CuFe2GeC2O4F12 in P-1 by r²SCAN+rVV10 → ρ 3.29 g/cc, formation energy with respect to competing phases 29 meV per atom, cohesion energy 4.70 eV/atom
Cr3TeSe2 in R-3m, rhombohedral by r²SCAN+rVV10 (remark: with spin-orbit coupling) → formation energy with respect to competing phases 62 meV per atom
Th4CoPd14In(20-3) in C2/m, monoclinic by DFT-PBEsol → surface formation energy 1.78 J m-2
Mg6IrO8 in Fm-3m, cubic by DFT (r2SCAN) → atomic volume 10.1 Å³/atom
Mg2InC in P63/mmc, hexagonal by DFT (r2SCAN) → E_form 0.33 eV/atom
CuNiCoFeO4 in P21/m, monoclinic by r²SCAN+U → calculated band-gap energy 1.02 eV
Cs2SnGeCl6 in R3m, rhombohedral by HSEsol → E_form -1.48 eV/atom
Cs4BiCu6SbF22 in Pm, monoclinic by r²SCAN+U → atomic volume 16.7 Å³/atom